First-principles data

Q: What does HSE12 give for Rb2ReI6 in Fm-3m (remark: not the ground state; doubtful)?
A: The hole mass (harmonic mean over directions) is 0.866 m_e.

Task: estimate the rVV10 result for a sheet of GeI2 in R-3m (2 layers).
Answer: cleavage energy 0.30 J/m2

Task: estimate the r²SCAN+D3(BJ) result for neutral Pt(Zr) in monoclinic PtZrSSe₃ in #6 (24-atom simulation cell).
Answer: mean outward shift of the defect site's first shell of neighbours -0.151 Å and largest shift of a host atom 0.380 Å

Task: estimate the DFT-r2SCAN result for Cd substituting for Ta in TaB in Cmcm (1 in 14).
Answer: substitution energy 4.76 eV

Q: What does PBEsol+D3(BJ) give for antifluorite Mg₂C(110) (thickness t = 11.5 Å)?
A: The theoretical band gap is 0.54 eV.

Q: What does HSEsol give for the (110) surface of NiAuSn6 in C2/m (9.9 Å film)?
A: The density of states within about 0.2 eV of the Fermi level is 0.422 states/eV per atom.

Task: estimate the DFT-HSE06 result for orthorhombic PtTiSi₂(010) in #31 (thickness t = 11.1 Å).
Answer: work function 3.87 eV

Q: What does DFT-HSE06 give for neutral Cr(Pd) (site 4 of 5) in tetragonal Pd₁₄CrTe in #123 (relative to the pure elements, supercell of 32 atoms) (remark: doubtful: it includes the strain energy of another functional's geometry)?
A: The defect formation energy is -0.23 eV.